Computed values

Calculations on a neutral Ti vacancy in ε-Ti2N [P42/mnm] (24-atom cell) with LDA yield a N(E) within ~0.4 eV of E_F of 0.637 states/eV per atom.
Calculations on In substituting for Sb in Hf6IrSb2 [P31m] (1 in 6) with HSE12s yield a N(E) within ~0.4 eV of E_F of 0.540 states/eV per atom.
With HSE06, we obtain for the Ag_Hf⁰ defect in HfAgZn [P-62m] (27-atom host supercell) a N(E) within ~0.4 eV of E_F of 0.494 states/eV per atom.
Calculations on the Y_Ag defect in L1₂-ordered Pt3Ag (x_Y = 12.5%) with SCAN yield a N(E) within ~0.4 eV of E_F of 0.767 states/eV per atom.
With r2SCAN, we obtain for the Al_Ga⁰ defect (site 2 of 6) in Ga3AlN3P [P3m1] (48-atom host supercell) a N(E) within ~0.4 eV of E_F of 0.042 states/eV per atom.
With N12, we obtain for the Ti_Nb defect in NbPd3Zn2 [P4/mmm] (substituted fraction x = 1/4) a N(E) within ~0.4 eV of E_F of 0.448 states/eV per atom.
With optB86b-vdW, we obtain for the Te_As defect (next to 3 Sb) in BiSbAs2 [R3m] (substituted fraction x = 1/14) a N(E) within ~0.4 eV of E_F of 0.279 states/eV per atom.
Calculations on the Cl_Se defect in Ta2Se [P4/nmm] (substituted fraction x = 1/8) with rev-vdW-DF2 yield a N(E) within ~0.4 eV of E_F of 0.645 states/eV per atom.
Calculations on Ti6Fe2CoIr3 [I4mm] with r2SCAN yield a N(E) within ~0.4 eV of E_F of 0.613 states/eV per atom, a spin polarization near E_F of 35.48 % and a largest atomic spin magnetic moment of 1.795 Bohr magnetons.
With PBEsol, we obtain for a neutral O interstitial in HfZr2N [Immm] (36-atom cell) a N(E) within ~0.4 eV of E_F of 0.569 states/eV per atom.
With r²SCAN-L, we obtain for Ca2Pd [P31m] a N(E) within ~0.4 eV of E_F of 0.495 states/eV per atom.
With HSE06, we obtain for La2AuSb4 [P-4m2] a N(E) within ~0.4 eV of E_F of 0.332 states/eV per atom.
Calculations on a neutral Rh interstitial in La6RhZn2 [P-62m] (27-atom cell) with AM05 yield a N(E) within ~0.4 eV of E_F of 1.204 states/eV per atom.
Calculations on SrPdIn [Pnma] with HSE06 yield a N(E) within ~0.4 eV of E_F of 0.430 states/eV per atom.
With r2SCAN, we obtain for Pt substituting for Pd in Y3IrPd2Al3 [P31m] (1 in 6) a N(E) within ~0.4 eV of E_F of 0.647 states/eV per atom.
Calculations on the Sb_Ge defect (site 1 of 2) in Y8Ge5Te [I-4] (substituted fraction x = 1/10) with r2SCAN yield a N(E) within ~0.4 eV of E_F of 0.706 states/eV per atom.
Calculations on Cd substituting for Zn in Sc4CoZnGa2 [R-3m] (1 in 4) with vdW-DF2 yield a N(E) within ~0.4 eV of E_F of 0.629 states/eV per atom, a spin polarization near E_F of 4.56 %, a total spin magnetic moment of the cell of 2.556 Bohr magnetons and a largest atomic spin magnetic moment of 1.089 Bohr magnetons.
Calculations on the Zn_Cu defect (site 1 of 2) in PdNi4Cu3 [P2/c] (substituted fraction x = 1/12) with r2SCAN yield a N(E) within ~0.4 eV of E_F of 0.863 states/eV per atom, a spin polarization near E_F of -61.37 %, a total spin magnetic moment of the cell of 10.61 Bohr magnetons and a largest atomic spin magnetic moment of 0.730 Bohr magnetons.
Calculations on PtTe [R-3m] with LDA yield a N(E) within ~0.4 eV of E_F of 0.444 states/eV per atom.
Calculations on La4Ge3 [I-43d] with SCAN (remark: doubtful) yield a N(E) within ~0.4 eV of E_F of 0.418 states/eV per atom.
With PBEsol, we obtain for V3Ag2 [Fmmm] a N(E) within ~0.4 eV of E_F of 0.825 states/eV per atom.
With PBEsol, we obtain for ZrTaSi [P4/nmm] a N(E) within ~0.4 eV of E_F of 0.443 states/eV per atom.
Calculations on Ge substituting for Si (9-fold site) in ZrTaIr2Si2 [P21/m] (1 in 8) with HSEsol (remark: doubtful: the cell isn't fully relaxed) yield a N(E) within ~0.4 eV of E_F of 0.354 states/eV per atom.
With mBEEF, we obtain for CaHf5Al2N2 [P1] (near pair) a N(E) within ~0.4 eV of E_F of 0.518 states/eV per atom.